formula	case	theory	remark	mixing enthalpy ΔH_mix with respect to SnS₂ and SnSe₂ in the same 2D structure [meV/atom]
Sn4Se3S5	sheet	DFT-LDA	doubtful: the cell and its end members may not have kept one structure	5.278